Calculated properties

Calculations on tetragonal As1 Cl5 Fr2 (space group I4mm, tetragonal) with PET-MAD-S 1.6 (machine-learned potential) yield a VRH shear modulus G of 10.22 GPa, an E_Hill of 25.01 GPa, a C11 of 25.87 GPa, a C12 of 15.72 GPa, a C13 of 7.37 GPa and a C33 of 24.40 GPa.

With PET-MAD-S 1.6+D3(BJ) (machine-learned potential), we obtain for monoclinic Bi1 I6 Rh1 (space group C2, monoclinic) a VRH shear modulus G of 7.20 GPa, an E_Hill of 18.37 GPa and a Poisson's ratio (Hill) of 0.276.

Calculations on tetragonal Au1 Ta4 (space group I4/m, tetragonal) with PET-OMAD-S (machine-learned potential) yield a VRH shear modulus G of 56.09 GPa, an E_Hill of 153.1 GPa, a C11 of 256.6 GPa, a C12 of 141.2 GPa, a C13 of 170.9 GPa and a C33 of 221.9 GPa.

With PET-OMAD-S+D3(BJ) (machine-learned potential), we obtain for Mg2Zn2CdS5 (space group Cm) a VRH shear modulus G of 21.38 GPa, an E_Hill of 58.06 GPa, a highest Γ-point phonon frequency of the simulation cell of 377.7 cm-1, an alloy formation enthalpy from the Imm2 parent compounds Mg2Zn3S5 and Mg2Cd3S5 of 2.994 meV per atom, a Poisson's ratio (Hill) of 0.358 and a longitudinal wave speed cL in a polycrystal of 5.189 km s⁻¹.

With PET-OMAD-S (machine-learned potential), we obtain for hexagonal As1 K1 Na1 Rb1 (space group P6_3mc, hexagonal) a VRH shear modulus G of 10.09 GPa, an E_Hill of 24.77 GPa, a C11 of 33.37 GPa, a C12 of 12.87 GPa, a C13 of 5.46 GPa and a C33 of 25.27 GPa.

Experimentally, GeO2 (amorphous) has a Young's modulus of 43 GPa and a longitudinal speed of sound of 3.61 km/s (290 K). Experimentally, GeO2 (amorphous, vitreous) has a Poisson's ratio of 0.197 (298 K). Experimentally, GeO2 (rutile, P42/mnm) has a transverse speed of sound of 4.9 km/s (298 K). Experimentally, GeO2 (tetragonal, P42/mnm) has a shear modulus of 150 GPa. Calculations on GeO2 (space group Ama2) with PBEsol yield a VRH shear modulus G of 19.23 GPa, an E_Hill of 47.25 GPa, a Poisson's ratio (Hill) of 0.229, a longitudinal wave speed cL in a polycrystal of 3.930 km s⁻¹ and a transverse sound velocity vt of the polycrystalline aggregate of 2.331 km s⁻¹.

Calculations on hexagonal Ga1 In1 Pd2 Ti2 (space group P-6m2, hexagonal) with PET-OMAD-S (machine-learned potential) yield a VRH shear modulus G of 46.21 GPa, an E_Hill of 124.8 GPa, a C11 of 241.0 GPa, a C12 of 129.9 GPa, a C13 of 73.45 GPa and a C33 of 226.7 GPa.

Calculations on trigonal Al3 As2 Sb1 (space group P3m1, trigonal) with PET-OMat-S (machine-learned potential) yield a VRH shear modulus G of 34.33 GPa, an E_Hill of 86.22 GPa, a C11 of 108.3 GPa, a C12 of 34.65 GPa, a C13 of 30.09 GPa and a C33 of 123.4 GPa.